compound  space group  theory  remark  result
K2CdGeS4  #82  SevenNet-0+D3(BJ) (machine-learned potential)  without LO-TO splitting  highest zone-center phonon 365 cm⁻¹
NbSi  Pm-3m  OFR2  -  density of states within about 0.2 eV of the Fermi level 0.804 states/eV per atom; mean Fermi velocity 4.725 10⁵ m/s